Calculated properties

* Si-I, substitutional Fe atom, charge 0, spin 2, about Cs symmetry, nucleus: Si with 3 Si at 2.34 to 2.36 Å and 1 Fe at 2.44 Å, 2.44 Å from the atom with the most spin: HSE integrated spin magnetization in the atom's Voronoi volume -0.105 electrons, s contribution to the site's PAW-sphere spin magnetisation -0.007 electrons, l = 1 component of the spin population in the atom's PAW sphere -0.064 electrons, d-projected spin magnetization within the atom's PAW sphere 0.005 electrons